Computed values

Task: estimate the MEAM (force field) result for wurtzite AlN in P63mc (+1.5% shear strain between [1-100] and [11-20]).
Answer: energy relative to the unstrained cell 0.459 meV/atom and shear stress 0.942 GPa

Task: estimate the MACE-MPA-0 (machine-learned potential) result for quaternary Heusler MnCoNiSn in F-43m, no. 216 (biaxially strained by +1% in the (001) plane).
Answer: energy relative to the unstrained cell 0.922 meV/atom and mean in-plane stress, positive in tension 1.121 GPa

Task: estimate the MACE-MPA-0 (machine-learned potential) result for rhombohedral strontium hexafluorotitanate in R-3m, no. 166 (biaxially strained by -2.25% in the (0001) plane, cell otherwise fixed).
Answer: energy relative to the unstrained cell 6.250 meV/atom and mean in-plane stress, positive in tension -3.499 GPa

Task: estimate the r2SCAN+D3(BJ) result for ZrS3 in P21/m (+2.25% uniaxial strain along [100], other dimensions held).
Answer: energy relative to the unstrained cell 3.191 meV/atom and uniaxial stress, positive in tension 2.215 GPa

Q: What does r2SCAN give for NiAs-type barium monoxide (uniaxial strain ε = -1.2% along [1-100])?
A: The energy relative to the unstrained cell is 0.695 meV/atom and the uniaxial stress, positive in tension is -0.897 GPa.

Q: What does HSE06 give for AgCu2SbTe4 in I-42m (-1.5% biaxial strain in the (110) plane)?
A: The energy relative to the unstrained cell is 3.575 meV/atom and the mean in-plane stress, positive in tension is -1.290 GPa.

Task: estimate the r2SCAN+D3(BJ) result for 2H-tungsten disulphide (uniaxial strain ε = -4.5% along [1-100]).
Answer: energy relative to the unstrained cell 30.42 meV/atom and uniaxial stress, positive in tension -12.27 GPa

Task: estimate the PBEsol result for rhombohedral ScInS2 in R-3m, no. 166 (biaxially strained by -1.5% in the (0001) plane).
Answer: energy relative to the unstrained cell 3.640 meV/atom and mean in-plane stress, positive in tension -1.725 GPa